Computed values

amorphous SiO₂ film with TiN(001) top and bottom electrodes and 1.7 × 10¹⁴ cm⁻² of extra oxygen, N atom (bonded to 5 Ti at 2.10 to 2.20 Å; in the electrode's outer plane) in a stack by r2SCAN ΔSCF (remark: atoms' shifts narrowly missed their lab check; one small model of the interface) => binding energy of the nitrogen 1s core level from the Fermi energy, calibrated using one experimental line 396.60 eV, XPS binding-energy shift of N 1s referenced to the average line in the electrode's interior -0.62 eV
ferroelectric orthorhombic hafnia, Si substituting for Hf neighboring an O monovacancy (Si_Hf–V_O), lowest-energy configuration for each charge state by hybrid DFT (HSE06) (remark: its two charges lie on unlike sites or axes; not checked against measurements) => (+/0) charge transition level above the VBM 4.27 eV, linear pressure coefficient of ε(+1/0) − E_VBM 65 meV/GPa, d[EC − ε(+1/0)]/dP -57 meV/GPa
gaseous MnCpF⁻, septet, anion of: (cyclopentadienyl)fluoromanganese by ωB97X-D3(BJ) (remark: a ground state's spin is unsure; the ion may have a lower form) => shortest distance from the central manganese atom to a ligand carbon atom 2.475 angstrom, longest center-to-ligand Mn–C distance 2.738 angstrom, Mn-F internuclear distance 1.938 angstrom, angle at Mn between the Cp ring center and F 117 degrees
Si monovacancy on the Si termination of MnP-type NiSi(101), top atoms rearranged into the most stable geometry found in the bulk-terminated surface cell by DFT-PBEsol (remark: not checked against measurements; this form of the face wouldn't be stable in equilibrium) => E_f^eff at 300 °C (relative to stoichiometric bulk) 0.69 eV
amorphous InGaZnO4, O atom (bonded to 2 In and 1 Ga; 2.87 Å from the defect) at an O vacancy holding one H (charge +1; as H on metal; the missing O was bonded to 2 In and 1 Ga; nearest metals Ga at 1.9 Å, In at 2.1 Å, In at 2.7 Å, In at 3.5 Å and In at 3.6 Å) by DFT (r2SCAN) (remark: not checked against measurements; a learned potential made the glass; without the cell's charged background, about 0.2 eV higher per unit of positive charge; with the core hole its sign may differ) => O 1s binding energy shift without final-state effects, relative to the O average in the defect-free film -0.14 eV, change in the atom's initial-state O 1s binding energy on introducing the defect 0.01 eV
cerium-doped tetragonal-phase Hf₀.₅Zr₀.₅O₂ (P42/nmc), doping level 6.25% of cation sites, epitaxially strained to the (111) plane of the polar phase at -1% biaxial strain, in its own lowest-energy orientation, single Hf₁₅Zr₁₅Ce₂O₆₄ SQS by r2SCAN+rVV10 (remark: this method missed its lab check) => relative energy with respect to the ferroelectric Pca2_1 film 38.4 meV per formula unit
C₂H₆* → C₂H₅* + H* on Rh(211) by rev-vdW-DF2 => d(C–H) at the transition state for the bond being cleaved 1.55 angstrom, absolute value of the transition-state imaginary frequency, frozen slab 743 1/cm, net Bader charge of the adsorbate at the transition state -0.01 e, zero-point vibrational energy correction to the forward reaction barrier -0.15 eV
homogeneous gas reaction in which MoOF₄ and Si₂H₆ swap ligands to yield MoH(O)F₃ and SiH₃SiH₂F by transition-state theory with Eckart tunneling on PW6B95-D3(BJ)//ωB97X-D3(BJ) (ωB97X-V for some structures) (remark: not checked against measurements) => log₁₀ of the rate coefficient in cm³ molecule⁻¹ s⁻¹ at 100 °C in the high-pressure limit -24.5, log₁₀ of the rate coefficient in cm³ molecule⁻¹ s⁻¹ at 200 °C in the high-pressure limit -22.3, log₁₀ of the rate coefficient in cm³ molecule⁻¹ s⁻¹ at 300 °C in the high-pressure limit -20.8, log₁₀ of the rate coefficient in cm³ molecule⁻¹ s⁻¹ at 400 °C in the high-pressure limit -19.8
amorphous In-Ga-Zn oxide (In:Ga:Zn = 1:3:6), O atom (bonded to 2 Ga and 1 Zn; 2.89 Å from the defect) at interstitial H (charge +1; as a hydroxyl; nearest metals Ga at 2.4 Å, Zn at 2.6 Å, Zn at 2.7 Å, Zn at 2.8 Å and Ga at 3.2 Å) by DFT (r2SCAN) (remark: such values missed their lab check; a learned potential made the glass) => ¹⁷O NMR quadrupolar coupling parameter C_Q 5.27 MHz, EFG asymmetry parameter η 0.39
cation-deficient wurtzite Al₀.₆₇Sc₀.₃₃N with 2.08% of cation sites vacant to compensate Ti on 6.25% of cation sites, no applied stress, one SQS realization with cell contents Al₂₈Sc₁₆Ti₃N₄₈ by r2SCAN+rVV10 => mean in-plane Born effective charge of Al (plane normal to c) 2.69 e, average Born effective charge of Al along the c axis 2.82 e, mean in-plane Born effective charge of Sc (plane normal to c) 3.07 e, average Born effective charge of Sc along the c axis 3.38 e, mean in-plane Born effective charge of Ti (plane normal to c) 3.58 e, average Born effective charge of Ti along the c axis 4.11 e
oxygen vacancy in amorphous In–Ga–Zn–O (In:Ga:Zn = 2:1:3), structure 2, 162 atoms per cell by HSE06 (relaxed in HSE06) + transition-state theory with r2SCAN prefactors (remark: a learned potential made the glass; not checked against measurements; the highest saddle's energy is only estimated; corrected for the glass's own relaxation) => Ea from an Arrhenius fit of the defect diffusivity over 100–400 °C, charge state +2 0.85 eV, common logarithm of the pre-exponential diffusion constant D₀ in cm² s⁻¹, charge state +2, 100 to 400 °C -0.5
gas-phase electron-impact dissociative ionization NH₃ + e⁻ → H⁺ + NH₂ + 2e⁻ by PBE0-D3(BJ)//ωB97X-D3(BJ) => 0 K thermochemical limit for the reaction 18.05 eV